Simulation summary

At the DFT (r2SCAN) level, an O atom (bonded to 2 In and 1 Ga; to 2 In, 1 Ga and 1 Zn without the defect; 2.37 Å from the defect) at an O vacancy (charge +2; the missing O was bonded to 2 In and 1 Zn; nearest metals Zn at 2.2 Å, In at 2.3 Å, In at 2.4 Å, Zn at 2.7 Å and In at 3.0 Å) in non-crystalline In–Ga–Zn oxide with [In]:[Ga]:[Zn] = 3:1:2 (remark: not checked against measurements; a learned potential made the glass; includes a lasting rearrangement of the glass; without the cell's charged background, about 0.2 eV higher per unit of positive charge; with the core hole its sign may differ) shows an initial-state contribution to the O 1s binding energy shift from the average over O atoms in the defect-free film of 0.45 eV and a ΔE_B(O 1s, initial state) with respect to the same site in the defect-free cell of 0.35 eV. According to DFT (r2SCAN), an O atom (bonded to 3 Ga; 3.50 Å from the defect) at an O vacancy holding one H (charge -1; as H on metal; the missing O was bonded to 1 In and 2 Ga; nearest metals In at 1.8 Å, Ga at 2.0 Å, Ga at 2.2 Å, Ga at 3.3 Å and Ga at 3.5 Å) in amorphous In-Ga-O with In:Ga = 1:5 (remark: not checked against measurements; a learned potential made the glass; metals trap two of the electrons, and in HSE06 such forms are almost never as stable as charge +1; without the cell's charged background, about 0.2 eV higher per unit of positive charge; with the core hole its sign may differ) has an initial-state contribution to the O 1s binding energy shift from the average over O atoms in the defect-free film of 0.09 eV and a ΔE_B(O 1s, initial state) with respect to the same site in the defect-free cell of 0.21 eV. According to DFT (r2SCAN), an O atom (bonded to 1 In, 1 Ga and 2 Zn; 2.66 Å from the defect) at an O vacancy holding one H (charge -1; as H on metal; the missing O was bonded to 2 In and 1 Ga; nearest metals In at 1.9 Å, Ga at 1.9 Å, In at 2.4 Å, Zn at 2.6 Å and Zn at 3.3 Å) in non-crystalline In–Ga–Zn oxide with [In]:[Ga]:[Zn] = 2:1:3 (remark: not checked against measurements; a learned potential made the glass; it may ionize in a larger cell; metals trap two of the electrons, and in HSE06 such forms are almost never as stable as charge +1; without the cell's charged background, about 0.2 eV higher per unit of positive charge; with the core hole its sign may differ) has an initial-state contribution to the O 1s binding energy shift from the average over O atoms in the defect-free film of 0.06 eV and a ΔE_B(O 1s, initial state) with respect to the same site in the defect-free cell of -0.01 eV. According to DFT (r2SCAN), an O atom (bonded to 3 Ga; 3.09 Å from the defect) at interstitial H (charge +1; as a hydroxyl; nearest metals Ga at 2.3 Å, Ga at 2.5 Å, Ga at 2.6 Å, In at 2.8 Å and In at 2.9 Å) in amorphous In-Ga oxide (In:Ga = 1:2) (remark: not checked against measurements; a learned potential made the glass; without the cell's charged background, about 0.2 eV higher per unit of positive charge; with the core hole its sign may differ) has an initial-state contribution to the O 1s binding energy shift from the average over O atoms in the defect-free film of 0.19 eV and a ΔE_B(O 1s, initial state) with respect to the same site in the defect-free cell of 0.15 eV.